First-principles data

r2SCAN+rVV10 predicts that tetragonal Mg4TcIn8Sn3As16 (I-4m2) has a modulus of elasticity in shear of 26 GPa and an elastic modulus of 67 GPa.
r2SCAN gives cubic Co2ZrAl (Fm-3m) a modulus of elasticity in shear of 99 GPa and an elastic modulus of 244 GPa.